DFT results

When Nb diffusion along the (10-12)[1-210] symmetric tilt grain boundary in hcp Ru is calculated with RPBE (remark: the same calculation in r2SCAN missed its lab check), the energy difference between substitutional Nb and the most stable state of Nb there is 0.00 eV and the energy of the Nb_Ru–V_Ru pair relative to the most stable Nb state there is 1.41 eV.
When CH₃OH adsorbed on Rh(211) precovered with hexafluoroacetylacetonate at 1.7 per nm² (1.78 nm² cell, hfac: hexafluoroacetylacetonate) is calculated with rev-vdW-DF2 (remark: the layer has a lower arrangement that the search missed; the search may have missed a lower arrangement of the layer), the net QTAIM charge on the adsorbate is 0.12 e, the work-function difference between the surface with and without the adsorbate is -0.31 eV and the ω_max of the adsorbate (harmonic) is 3340 1/cm.
When F + Ta(CH₃O)₅ → HF + Ta(CH₃O)₄(HCHO) (abstraction, gas phase) is calculated with ωB97X-D3(BJ), the C–H bond distance (reacting bond, first reactant) is 1.10 Å, the BO_Mayer(C–H) of the reacting bond in reactant 1 is 0.96, the first reactant's Hirshfeld charge on tantalum is 0.87 e and the Hirshfeld charge q(C) at the first reactant's reaction site is -0.03 e.
When migration of the chromium interstitial in Nb in Im3̄m, #229 is calculated with RPBE on r²SCAN geometries (remark: not checked against measurements), the dissolution energy of Cr at the rate-limiting saddle point (reference: bulk chromium) is 3.12 eV.
We ran r²SCAN on an H atom (neighbours Ga at 1.57 Å (which has 3 O); nearest O at 2.40 and 2.73 Å) at an O vacancy with one H 3.1 Å away (charge -1; as H on metal; the missing O was bonded to 3 Ga; the metals nearest to the vacant site are Ga at 1.6 Å, Ga at 2.3 Å, Ga at 2.6 Å, Ga at 3.0 Å and Zn at 3.2 Å) in amorphous mixed oxide of indium, gallium and zinc in the atomic proportions 1:4:1 (remark: such values missed their lab check, which had only other elements; a learned potential made the glass; it may ionize in a larger cell; metals trap two of the electrons, and in HSE06 such forms are almost never as stable as charge +1; includes a lasting rearrangement of the glass) and found that its ²H quadrupole coupling C_Q (eQV_zz/h) is 0.079 MHz and its quadrupolar asymmetry parameter η_Q is 0.17.
We ran rev-vdW-DF2//r²SCAN+rVV10 on the etch step F2(g) → F (on a further Ge) + F (on the site's own Ge), with none of the surface's bonds parted, though Si-Ge is stretched to 2.9 Å (the first reaction of F2 near the Ge-Si dimer bond of (*Ge)2(*SiF)GeF) on Si0.5Ge0.5(100)-(2×1), with one F on each dimer atom (1.22 nm² cell) (remark: not checked against measurements; a structure isn't fully relaxed; its electronic state is in doubt; one random arrangement of the alloy) and found that its reaction energy ΔE_r from the isolated reactants to the product is -4.26 eV.
When an N vacancy with added 2 H near the interface of Al2O3 on GaN(0001) (1.5 Å into the GaN from interface 1, the Ga face, (0001), of GaN against Al2O3) is calculated with HSE (remark: one site in one model; this method missed its lab check), the isotropic HFCC (69Ga) of the atom with the largest spin population, charge state -2 is 1216.3 MHz.
When the gas-phase reaction CH2CCHCHCHCCH → CHCCHCCHCCH + H2 is calculated with ωB97M-V//PBE0-D3(BJ) (remark: this method missed its lab check on main-group barriers), the one-step enthalpy of activation, 298 K is 367.8 kJ/mol.
We ran HSE on Mo_Ti in tetragonal O₃SrTi (charge -1, spin 3/2, about C4h symmetry, nucleus: Mo with 6 O at 2.02 Å, part of the defect and with the most spin) (remark: some of the distortion may be the host's own) and found that its ∫(ρ↑ − ρ↓) dV over the atom's Voronoi cell is 1.871 electrons, its PAW-sphere s spin population of the atom is 0.007 electrons, its N_p↑ − N_p↓ in the atom's PAW sphere is -0.001 electrons, its atomic d spin population ρ_d (PAW sphere) is 1.724 electrons and its f component of the site's PAW-sphere spin magnetisation is 0.002 electrons.
We ran GGA-PBEsol on Co in P6₃/mmc, #194 (tensile axis ∥ [21̄1̄0], all other σ_ij = 0) and found that its net magnetic moment M per 2-atom cell at tensile strain ε = 8.1% is 3.21 μB, its net magnetic moment M per 2-atom cell at tensile strain ε = 8.8% is 3.22 μB and its net magnetic moment M per 2-atom cell at tensile strain ε = 10% is 3.24 μB.
When Niᵢ in Ge₄S₃Se in P1̄, #2 (ordered compound, μ_i set to the pure elements) is calculated with r²SCAN+rVV10 with HSE06 band edges (remark: a lower state may be missing; not checked against measurements), the E_form (E_F at midgap) is 0.65 eV and the favored charge state for the Fermi level at the gap center is 0.00 e.
When beryllium-doped 4H-SiC (P6_3mc) containing 1.3×10²¹ cm⁻³ of substitutional Be_C (2.78% of that sublattice) (periodic neutral impurity centers of 3m symmetry, pseudo-cubic site with a first shell of 4 Si, pristine r2SCAN lattice vectors, non-SOC calculation) is calculated with HSE06 on r²SCAN geometries (remark: not checked against measurements; another form is close in energy, and other methods may prefer it), the total spin moment per impurity is 2 μB, the site-projected magnetic moment of Be is 0.43 μB and the magnetic moment on the nearest neighbors of Be is 0.40 μB.